- PdV in Pm-3m: HSEsol V/N 14.9 A^3/atom
- Rb3InH6 in Fm-3m: DFT (PBEsol) V/N 18.8 A^3/atom
- BaSr3H4N4 in Imm2: r2SCAN+D4 V/N 15.6 A^3/atom
- V3Mo2 in I4/mmm: r2SCAN+D3(BJ) V/N 13.8 A^3/atom